Computed values

crystal  space group  case  method  result  observed
CaMnSSe  Cm  +1.6% uniaxial strain along [100], other dimensions held  GGA-PBEsol  average nearest-neighbour interatomic distance 2.668 Å; shortest bond length from Se to its first coordination sphere 2.680 Å; largest Se–ligand distance in the first coordination shell 2.919 Å  -
cubic LaFeO3  -  -  WC  net spin moment 0.57 μ_B/atom  LaFeO3 (orthorhombic perovskite, Pnma): saturation moment per atom 0.0088 μB (single crystal, in a saturating field, weak ferromagnetic moment of canted antiferromagnet)